Calculated properties

crystal & case & method & remark & result \\
\hline
an O vacancy with added N near the interface of amorphous Al2O3 on amorphous InGa3Zn2O8 & 1.1 Å into the amorphous InGa3Zn2O8 from interface 1 & HSE06 & one site in one model; the glass itself may hold the carrier; includes a wider rearrangement of the stack; this method missed its lab check & ε(+3/+2) − E$_{VBM}$, a-InGa$_3$Zn$_2$O$_8$ 1.99 eV \\
Sn_Ga near the a-HfO$_2$/a-InGa$_3$Zn$_2$O$_8$ interface & 0.4 Å into the amorphous InGa3Zn2O8 from interface 2, at a site bonded to 4 O & HISS & one site in one model; a metastable level in HSE06; the glass itself may hold the carrier; not converged with the cell's size; the same calculation in HSE06 missed its lab check & ε(0/-1) − E$_{VBM}$, a-InGa$_3$Zn$_2$O$_8$ 3.52 eV \\